Calculated properties

SrIn5Ga2 [Immm] by DFT (r2SCAN) => bare conduction-electron plasma energy Ep 5.53 eV, minimum Drude plasma frequency over polarization directions 3.87 eV, lowest bulk plasmon energy 11.19 eV, plasmonic quality factor −ε1/ε2 at 633 nm 0.53, solar-weighted absorptance of an optically thick sample 26 %, visible light transmittance of a 10 nm film 12 %
CrNiGe [P-62m] by DFT (r2SCAN) => d(log moment)/d(log volume) 0.70, bulk modulus B 141 GPa
HfCo3Ga2 [Cmmm] by DFT (r2SCAN) => DOS at the Fermi level (SOC included) 0.31 per eV per atom
PuIn [P4/mmm] by DFT (r2SCAN) => interband ε2 at 0.5 eV 85, interband ε2 at 0.75 eV 75, interband ε2 at 1 eV 44, interband ε2 at 1.25 eV 29, interband ε2 at 1.5 eV 31, interband ε2 at 2 eV 22
C3H8N4O2 [P21/c] by hybrid DFT (HSE06) => calculated Eg (direct) 4.49 eV, calculated band gap with SOC 4.47 eV
Zr4InC2Sb [P-6m2] by DFT (r2SCAN) => average volume per atom 18.2 Å³ per atom
Ti2Pd2Cu3 [C2/m] by DFT (r2SCAN) => enthalpy of formation -0.33 eV per atom
KTbGeS4 [P21] by hybrid DFT (HSE06) (remark: 4f levels left out) => calculated Eg (direct) 3.53 eV
Y2MoO3(SeO3)3 [P-1] by DFT (r2SCAN) => electron effective mass along a direction 14° from [100] 4.3 m0, me* at 15° from b 14 m0, me* at 12° from the ab-plane normal 27 m0
MgZr2S4 [P2/m] by DFT (r2SCAN) => ε′(633 nm) 3.1, imaginary part of the dielectric constant at a wavelength of 633 nm 0.71
C15H10Br2O [P-1] by r2SCAN+rVV10 => n(Br 4p) per atom summed over filled states 5.0, bromine 4p band centre (filled states only, valence band top at zero) -2.16 eV
Rb3LiTc2O8 [P-3m1] by r2SCAN shifted to the HSE06 gap => n(E ⊥ c) at 589 nm 1.25, refractive index along the c axis at 589 nm 1.75